Calculated properties

H–Si–S–Si–OCH<sub>3</sub> dimer configuration under +0.5% strain | VASP (PBE, half hole) | shift in 2p binding energy of the Si atom on the left 0.53 eV